First-principles data

| Formula | Space group | System | Method | Result | measured |
|---|---|---|---|---|---|
| tetragonal InNbF8 | P4/mmm | - | r2SCAN+rVV10 | density 4.65 g/cm³; energy above competing phases 187 meV/atom; cohesive energy 4.62 eV/atom | - |
| rhombohedral Cd9Br16 | R-3 | - | r2SCAN+rVV10 | density 5.50 g/cm³; energy above competing phases 133 meV/atom; cohesive energy 2.30 eV/atom | - |
| rhombohedral LaThC | R-3m | NM calculation | r2SCAN+rVV10 | density 8.45 g/cm³; cohesive energy 6.34 eV/atom; states at Fermi level 1.028 per eV per atom | - |
| MnVO2 | R-3m | - | r2SCAN | density 5.61 g/cm³; energy above competing phases 110 meV/atom; cohesive energy 5.45 eV/atom | - |
| Hf2TiO5 | Cmcm | no spin | r2SCAN+U | density 7.46 g/cm³ | - |
| tetragonal FeAlSb | P4/mbm | - | r2SCAN+rVV10 | density 6.45 g/cm³; energy above competing phases 212 meV/atom; cohesive energy 3.80 eV/atom; states at Fermi level 0.37 per eV per atom | - |
| orthorhombic Sr3NiO4 | Pnnm | - | r2SCAN+U | density 5.40 g/cm³; energy above competing phases 39 meV/atom | - |
| TiInC | C2/m | - | r2SCAN | density 5.91 g/cm³; energy above competing phases 361 meV/atom; cohesive energy 5.19 eV/atom; states at Fermi level 0.34 per eV per atom | - |
| triclinic Au2HfO5 | P1 | - | r2SCAN | density 10.76 g/cm³; energy above competing phases 148 meV/atom; cohesive energy 4.79 eV/atom | - |
| Hg2OS | P1 | - | r2SCAN+rVV10 | density 8.66 g/cm³; energy above competing phases 41 meV/atom; cohesive energy 2.37 eV/atom | - |
| trigonal Nb4Mn6BeZn | P-3m1 | - | r2SCAN | density 7.52 g/cm³; energy above competing phases 27 meV/atom; cohesive energy 4.27 eV/atom; states at Fermi level 0.74 per eV per atom | - |
| monoclinic LaBiSbO6 | P2_1/c | - | r2SCAN+rVV10 | density 7.49 g/cm³ | - |
| Mo2CrB2 | P4/mbm | - | PBEsol | density 8.52 g/cm³; states at Fermi level 0.62 per eV per atom | - |
| monoclinic BiInO4 | P2_1/c | - | r2SCAN | density 8.01 g/cm³; energy above competing phases 23 meV/atom; cohesive energy 3.98 eV/atom | - |
| tetragonal Ni3BiN | P4/mmm | - | r2SCAN+rVV10 | density 9.24 g/cm³; cohesive energy 4.35 eV/atom | - |
| rhombohedral Hf3TaSb4 | R3 | - | r2SCAN | density 11.65 g/cm³; energy above competing phases 59 meV/atom; cohesive energy 5.11 eV/atom; states at Fermi level 0.36 per eV per atom | - |
| trigonal LaHf3As4 | P-3m1 | - | r2SCAN+rVV10 | density 9.30 g/cm³; energy above competing phases 84 meV/atom; cohesive energy 5.82 eV/atom; states at Fermi level 0.32 per eV per atom | - |
| cubic Bi2O3 | I2_13 | - | r2SCAN | density 6.67 g/cm³; energy above competing phases 257 meV/atom; cohesive energy 3.64 eV/atom | Bi2O3 (monoclinic, P21/c): density = 9200 kg/m³, cohesive energy = 3.573 eV per atom (0 K) |
| monoclinic Be2CoAl3O8 | P2_1/c | NM calculation | r2SCAN+U | density 4.17 g/cm³ | - |
| trigonal Ru3H | P-3m1 | - | r2SCAN | density 11.83 g/cm³; cohesive energy 5.18 eV/atom; states at Fermi level 0.708 per eV per atom | - |
| monoclinic Cd3NiCr8S16 | Cc | - | r2SCAN | density 4.19 g/cm³; energy above competing phases 18 meV/atom; cohesive energy 3.93 eV/atom | - |
| Mn2AlGe2 | Cmmm | - | r2SCAN | density 5.53 g/cm³; energy above competing phases 55 meV/atom; cohesive energy 3.70 eV/atom; states at Fermi level 0.29 per eV per atom | - |
| cubic SrCu3Tc4O12 | Im-3 | - | r2SCAN+U | density 6.71 g/cm³; energy above competing phases -12 meV/atom | - |
| hexagonal ZrNbMn3Al | P6_3mc | - | r2SCAN | density 6.57 g/cm³; energy above competing phases 17 meV/atom; cohesive energy 4.47 eV/atom; states at Fermi level 0.65 per eV per atom | - |